[DD-RSH-CAM] stibnite Sb2S3, Si_Sb, Wyckoff 4c, CN = 5 (S), d_avg = 2.70 Å: Si–S nearest-neighbour bond length for charge +1 = 2.10 Å, off-center distance of the Si dopant, charge state +1 = 1.06 Å, Si–S nearest-neighbour bond length for charge -1 = 2.27 Å, off-center distance of the Si dopant, charge state -1 = 0.17 Å